Simulation summary

With HSE06 + transition-state theory with r²SCAN prefactors, we obtain for hydrogen interstitial defect in a-In-Ti-O, In/Ti = 5/1 (realization no. 5 of the 155-atom cell) (remark: a learned potential made the glass; the activation energy is too high, to judge by measurements on In-Ga-Zn oxides) an activation energy for defect diffusion (charge +1, 100–400 °C) of 1.28 eV and a log10 of the pre-exponential factor of the diffusion coefficient in cm²/s, q = +1, from 100 to 400 °C of -0.8.
Calculations on interstitial H in amorphous In-Hf-Zn oxide (In:Hf:Zn = 3:1:2) (145-atom sample no. 2) with HSE06 (relaxed in HSE06) + transition-state theory with r²SCAN prefactors (remark: a learned potential made the glass; the activation energy is too high, to judge by measurements on In-Ga-Zn oxides) yield an activation energy for defect diffusion (charge +1, 100–400 °C) of 1.13 eV and a log10 of the pre-exponential factor of the diffusion coefficient in cm²/s, q = +1, from 100 to 400 °C of -0.9.